DFT results

compound  symmetry  theory  calculated smallest direct gap [eV]
Al4Si4C7  P-3m1  GGA-PBE  1.68
Hg2Be2V2F13  P-1  r²SCAN+U  0.21
VCaHO₂  C2/c, #15  r²SCAN  0.63
BeLi₄N₂  R3̄m, #166  HSE  3.59